DFT results

According to DFT-r2SCAN, a-Zr-Mo (26 at.% Mo, balance Zr) (remark: a learned potential made the glass) has a Young's modulus of 56.131 GPa.